Computed values

r²SCAN+rVV10 run on HgGdCsS3 (Cmcm) finished: formation energy per atom = -1.51 eV per atom
r²SCAN+rVV10 run on SrBr2·2H2O (C2/m) finished: ΔE(VB1–VB2) = 0.20 eV
r2SCAN run on Mo2NbTi6 (P-3m1) finished: real relative permittivity (n² − k²) at 633 nm = -5.6, imaginary relative permittivity (2nk) at 633 nm = 23
r2SCAN run on ordered K0.5Li0.5PuO2 (Cmcm) finished: effective mass of electrons = 2.00 mₑ
r²SCAN+rVV10 run on YNaFr2Cl6 (Fm-3m) finished: me* (DOS) = 4.5 mₑ, effective density of states in the conduction band at room temperature = 2.4e+20 per cm³, gap to the next-higher conduction band = 0.00 eV, hole eff. mass = 2.5 mₑ, DOS effective mass m*_DOS (holes) = 9.5 mₑ, VB effective density of states at room temperature = 7.4e+20 per cm³
r2SCAN run on Zn3Pt2Ge2 (P6_3/mmc) finished: formation energy per atom = -0.35 eV per atom
r2SCAN run on Co2FeLa (R-3m) finished: maximum spin moment within an atomic sphere = 2.65 μ_B
HSE06 run on KBS2O8 (P4/ncc) finished: calculated bandgap = 8.53 eV
r²SCAN+U run on MgNiPdO4 (Imma) finished: abs(CQ) for Ni = 25.0 MHz, position of the highest-frequency peak in the nickel NQR spectrum = 12.5 MHz
r2SCAN run on Ga3PdY3 (C2/m) finished: ħω_p = 2.55 eV, vF,rms = 3.33 ×10⁵ m/s, ρλ = 27.8 ×10⁻¹⁶ Ω m², smallest principal plasma frequency = 1.52 eV, ħω_p (max) = 3.53 eV, ρλ product along the best axis = 15.7 ×10⁻¹⁶ Ω m²
r2SCAN run on PrCoGe (P4/nmm) finished: average partial charge on praseodymium by Bader partitioning = 1.34 e, average partial charge on cobalt by Bader partitioning = -0.28 e, average partial charge on germanium by Bader partitioning = -1.06 e
r2SCAN run on YSc2HfRh4 (R-3m) finished: Y-4d N(EF) per eV per Y atom = 0.41, Sc-3d N(EF) per eV per Sc atom = 0.40, Hf-5d N(EF) per eV per Hf atom = 0.50, Rh-4d N(EF) per eV per Rh atom = 0.57
r2SCAN run on SnAl2SrSi (P3m1) finished: calculated SOC-corrected band gap = 0.00 eV
r2SCAN run on full-Heusler TiFe2Ge (Fm-3m) finished: electron occupation of the 3d subshell per iron atom = 7.1, Fe 3d-band center vs. VBM (occupied states) = -1.91 eV, electron occupation of the 3d subshell per titanium atom = 3.0, Ti 3d-band center vs. VBM (occupied states) = -2.66 eV, electron occupation of the 4s subshell per germanium atom = 1.3, Ge 4s-band center vs. VBM (occupied states) = -10.34 eV
r²SCAN+rVV10 run on Cs3RbK2H6 (C2/m) finished: hole mass mh at 25 degrees from [10−1] = 0.63 mₑ, m*h,b = 1.2 mₑ, hole mass mh at 17 degrees from [101] = 1.5 mₑ
r2SCAN run on RuMnSi (Pnma) finished: Mn-3d N(EF) per eV per Mn atom = 0.30, Ru-4d N(EF) per eV per Ru atom = 0.50, Si-3p N(EF) per eV per Si atom = 0.27
r2SCAN run on GaZn2Rh4Ge (P4/mmm) finished: worst-axis ρ0λ = 21.5 ×10⁻¹⁶ Ω m²
r²SCAN+rVV10 run on SnGe2Te3 (Immm) finished: spectral reflectance R(λ) at 450 nm = 80 %, spectral reflectance R(λ) at 550 nm = 75 %, spectral reflectance R(λ) at 633 nm = 79 %, spectral reflectance R(λ) at 650 nm = 80 %
r²SCAN+rVV10 run on SrZrAs2 (P63/mmc) finished: bulk modulus B = 74 GPa
r2SCAN run on ordered Sc3PSe1.5S0.5 (C2/m) finished: C46 = -8.8 GPa
r2SCAN run on Rh2Ni2W (C2/m) finished: Fermi-level density of states = 1.15 per eV per atom
r²SCAN shifted to the HSE06 gap run on Zn4NaP3 (R-3m) finished: refractive index perpendicular to the c axis at 589 nm = 3.73, c-axis refractive index at 589 nm = 3.50
r²SCAN+U run on Ni2LaO4 (C2/c) finished: first-order pressure coefficient of the electronic gap = -1.0 meV/GPa, calculated dE_g/d ln V = 0.15 eV, calculated dE_g^dir/d ln V = 0.17 eV, logarithmic derivative of the magnetic moment with respect to volume = 0.16, bulk modulus (K) = 141 GPa
r2SCAN run on CeGeOSe2 (P2_1/m) finished: magnetisation μ0M = 0.048 T, spin polarization P at the Fermi energy = 74 %